Calculated properties

When gallium substituting for germanium in cubic Pd$_7$Ge (space group Fm-3m, #225) (1/4 substitution) is calculated with GGA-PBEsol, the substitution energy is -0.3 eV. When a neutral titanium monovacancy in tetragonal CoTiGe$_2$ (space group P4/nmm, #129) (supercell size: 32 atoms, reference: pure elements) is calculated with vdW-DF2 (remark: doubtful: it includes the strain energy of another functional's geometry), the formation energy is 1.4 eV. When neutral interstitial carbon in tetragonal SnPt$_6$Co (space group P4/mmm, #123) (calculated in a cell of 32 atoms) is calculated with r²SCAN, the largest shift of a host atom is 0.286 Å. When hexagonal gadolinium indate (space group P6$_3$cm, #185) is calculated with r²SCAN, the formation energy is -2.8 eV/atom. When hexagonal Ga$_3$RuSr$_2$ (space group P6$_3$/mmc, #194) is calculated with r²SCAN, the lattice constant a is 5.837 Å and the lattice constant c is 8.782 Å. We ran LDA on a neutral In-on-As antisite (next to 4 Ga) in In4Ga2P3As3 (space group P-4m2) (24-atom cell) (remark: doubtful) and found that its net spin moment of the cell is 0.086 μB. We ran r²SCAN on MgSc2ZrO (space group P4/mmm) and found that its lattice constant a is 4.436 Å and its lattice constant c is 4.558 Å. When tetragonal Ru$_2$FeCr$_{12}$ (space group I4/m, #87) is calculated with TM, the density of states within about 0.4 eV of the Fermi level is 1.032 states/eV per atom, the spin polarisation near the Fermi level is 1.89 % and the largest spin moment on one atom is 1.983 μB. In the lab, WO3 (P21/c) shows a band gap of 2.6 eV (n-type). We ran LDA on tin substituting for tungsten (site 1 of 2) in monoclinic tungsten trioxide (space group P2$_1$/c, #14) (1/8 substitution) (remark: doubtful: the moment doesn't fit the electron count, so bands are partly filled on this k-mesh) and found that its computed widest gap near the Fermi level is 1.291 eV and its computed gap between filled and empty levels is 0.000 eV. When cobalt substituting for iron in orthorhombic Fe$_2$RbTe$_3$ (space group C222$_1$, #20) (1/8 substitution) is calculated with GGA-PBEsol (remark: doubtful: it relaxed to a cell whose proportions differ from the given one's by over 8%), the density of states within about 0.4 eV of the Fermi level is 0.757 states/eV per atom, the spin polarisation near the Fermi level is 5.89 %, the net spin moment of the cell is 1.791 μB and the largest spin moment on one atom is 2.299 μB. We ran r²SCAN on Ba8ZnGa2 (space group C2/m) and found that its density of states within about 0.4 eV of the Fermi level is 0.955 states/eV per atom. We ran r2SCAN+rVV10 on lead substituting for niobium in monoclinic NbLaBa$_2$O$_6$ (space group C2/m, #12) (1/4 substitution) and found that its substitution energy is 9.0 eV.